Calculated properties

gas-phase reaction CH3CHCHC(CH3)O → CH3CHCHCO + CH3 by a collision-limit estimate on ωB97M-V//PBE0-D3(BJ) with Lindemann falloff (remark: not checked against measurements) => log k upper limit (base 10, k in s⁻¹) at 300 °C and 100 Pa N<sub>2</sub> -12.9
homogeneous gas reaction in which Ir(CH<sub>2</sub>CHCH<sub>2</sub>)(CO)<sub>2</sub> oxidatively adds SiH<sub>2</sub>Cl<sub>2</sub> to afford Ir(CH<sub>2</sub>CHCH<sub>2</sub>)(SiH<sub>2</sub>Cl)Cl(CO)<sub>2</sub> by ωB97M-V//ωB97X-D3(BJ) => Eckart-barrier tunneling enhancement factor at the highest saddle point at 100 °C 1, Eckart-barrier tunneling enhancement factor at the highest saddle point at 200 °C 1, Eckart-barrier tunneling enhancement factor at the highest saddle point at 300 °C 1, Eckart-barrier tunneling enhancement factor at the highest saddle point at 400 °C 1
Nb–I bond cleavage in adsorbed NbI, leaving Nb* and I*, on NbSi<sub>2</sub>(10-12) with Si termination by harmonic transition-state theory on optB88-vdW//rev-vdW-DF2 (remark: the same calculation in rev-vdW-DF2 missed its lab check on barriers; the surface itself rearranges) => log10 k<sub>b</sub> (s⁻¹ per site, unit coverages) at 300 °C 11.2
non-crystalline In–Ga–Zn oxide with [In]:[Ga]:[Zn] = 1:3:2, Zn atom (bonded to 4 O; 2.74 Å from the defect) at interstitial H (charge -1; as a hydroxyl; nearest metals Ga at 2.4 Å, Zn at 2.5 Å, Zn at 2.5 Å, Zn at 2.7 Å and Ga at 2.7 Å) by r2SCAN (remark: such values missed their lab check; a learned potential made the glass; metals trap two of the electrons, and in HSE06 such forms are almost never as stable as charge +1; includes a lasting rearrangement of the glass; the sign means little, as η is near 1) => C_Q(⁶⁷Zn) 8.4 MHz, asymmetry parameter of the nuclear quadrupole interaction 0.90
anatase TiO<sub>2</sub>:Al,F (1 Al replacing Ti, 1 F replacing O, 8-formula-unit cell), most stable configuration found, fully relaxed cell, monoclinic Cm, parent anatase axes with a ≤ b, monodomain, constant strain, T = 0 K by LDA (remark: the same calculation in r2SCAN+rVV10 missed its lab check) => ε<sub>r</sub> along a between E = −1 and +1 MV/cm 42.9, induced dipole moment per unit volume along a at 1 MV/cm (stiffer bias polarity) 3.71 μC/cm2, volumetric energy density on charging to 1 MV cm⁻¹ in the dielectrically stiffer sense along a 1.83 J/cm³, induced polarization P<sub>ind</sub> (1 MV/cm, E ∥ a, softer sense) 3.71 μC/cm2, energy storage density at 1 MV/cm along the a axis, in the softer sense 1.84 J/cm³
gaseous Si(iBu)Cl2⁺, singlet, cation of: dichloro(isobutyl)silicon by ωB97X-D3(BJ) => zero point energy (ZPE) 3.457 eV
low-density a-InGaZnO<sub>4</sub> (ρ = 5.24 g/cm³), Zn atom (bonded to 4 O; 3.44 Å from the defect) at interstitial H (charge -1; as H on metal; nearest metals Zn at 1.6 Å, Zn at 1.7 Å, In at 3.3 Å, Zn at 3.4 Å and Zn at 3.4 Å) by r2SCAN (remark: not checked against measurements; a learned potential made the glass; usually not the lowest form at this charge; without the cell's charged background, about 0.2 eV higher per unit of positive charge; with the core hole its sign may differ) => Zn 1s binding energy shift without final-state effects, relative to the Zn average in the defect-free film 0.05 eV, defect-induced initial-state shift in the Zn 1s binding energy of the same atom -0.05 eV
HfCuSiAs [P4/nmm, #129], r2SCAN-optimized geometry by LAK => Sharvin conductance per unit area through the (001) plane 0.130 ×10¹⁵ S/m², Sharvin conductance per unit area through the (100) plane 0.311 ×10¹⁵ S/m², Sharvin conductance per unit area through the (110) plane 0.272 ×10¹⁵ S/m², Sharvin conductance per unit area through the (101) plane 0.296 ×10¹⁵ S/m², Sharvin conductance per unit area through the (111) plane 0.266 ×10¹⁵ S/m²
an isolated pair of neutral Al and Ca atoms, lowest electronic state found, relative to the separate atoms by scalar-relativistic ωB97M-V (remark: not checked against measurements) => energy relative to the separated atoms at R = 0.15 Å 9323.3 eV, energy relative to the separated atoms at R = 0.2 Å 5358.7 eV, energy relative to the separated atoms at R = 0.25 Å 3369.4 eV, energy relative to the separated atoms at R = 0.3 Å 2291.3 eV, energy relative to the separated atoms at R = 0.35 Å 1654.4 eV, energy relative to the separated atoms at R = 0.4 Å 1184.9 eV
α-quartz SiO2 [P3221], interstitial Pt, charge +1, spin 1/2, about C2 symmetry, nucleus: O with 2 Si at 1.63 to 1.64 Å, 2.52 Å from the atom with the most spin, mean of 2 alike by r²SCAN on HSE06 geometries => ¹⁷O nuclear quadrupole coupling e²Qq/h -5.05 MHz, atomic spin population (Voronoi partitioning) 0.063 electrons
reaction Ni(EtCp)2* → Ni(cyclo[C(CHCH3)CHCHCHCH])(EtCp)* + H* on Ni(111) by harmonic transition-state theory on RPBE//rev-vdW-DF2 (remark: the reactant is unbound in this method, so this means little) => log10 of the rate constant of the forward reaction in s⁻¹ at 200 °C 6.1, log10 of the rate constant of the forward reaction in s⁻¹ at 300 °C 7.3, log10 of the rate constant of the forward reaction in s⁻¹ at 400 °C 8.2
reaction SiCH2CHCH2* → CH2CHCH2* + Si* on Si-terminated MnP-type RhSi(011) (axes b < a < c) by r²SCAN+rVV10//rev-vdW-DF2 (remark: not checked against measurements) => surface reaction energy ΔE, each adsorbate in its own cell 0.00 eV